DFT results

## rock salt tantalum carbide, (110) surface, 7.9 Å film
MACE-MPA-0 (machine-learned potential) results
E_surf: 2.69 J m⁻²
measured: TaC (phase not stated): mean surface energy 1.29 J/m² (1373 K)

## wurtzite CdSe (space group P63mc), (10-10) surface, 7.5 Å film
PET-MAD-S 1.6 (machine-learned potential) results
E_surf: 0.32 J m⁻²

## monoclinic silver telluride, (001) surface, 11.4 Å film
PBE+D4 results
remark: doubtful: it includes the strain energy of another functional's geometry
E_surf: 0.77 J m⁻²

## gold, (111) surface, 14.2 Å film
GGA-PBEsol results
E_surf: 0.99 J m⁻²
measured: Au (Fm-3m): mean surface energy 1.35 J/m²

## Ge3 Pb1 Si2 (space group No. 44), (010) surface, 12.2 Å film
AM05 results
remark: doubtful: it includes the strain energy of another functional's geometry
E_surf: 0.95 J m⁻²

## titanium (space group No. 225), (001) surface, 12.3 Å film
rSCAN results
remark: doubtful: it includes the strain energy of another functional's geometry
E_surf: 1.74 J m⁻²
measured: Ti (phase not stated): mean surface energy 1.69 J/m² (at the melting point)

## SrZrO3 (space group Pnma), (001) surface, 5.8 Å film
GGA-PBE results
remark: doubtful: it includes the strain energy of another functional's geometry
E_surf: 1.10 J m⁻²

## ordered Hf0.5Zr0.5O2 (space group No. 7), (010) surface, 5.0 Å film
DFT-LDA results
remark: doubtful: it includes the strain energy of another functional's geometry
E_surf: 1.99 J m⁻²

## ordered In0.5Al0.5P0.5Sb0.5 (space group No. 156), (11-20) surface, 4.3 Å film
PBE+D3 results
remark: doubtful: it includes the strain energy of another functional's geometry
E_surf: 0.45 J m⁻²

## L12 AlFe3, (111) surface, 8.3 Å film
r2SCAN+rVV10 results
remark: doubtful: it includes the strain energy of another functional's geometry
E_surf: 2.50 J m⁻²

## germanium dioxide (space group No. 141), (001) surface, 13.7 Å film
rigid-ion Morse (force field) results
E_surf: 1.64 J m⁻²

## monoclinic lithium carbonate, (001) surface, 5.8 Å film
PET-OMAD-S (machine-learned potential) results
E_surf: 0.20 J m⁻²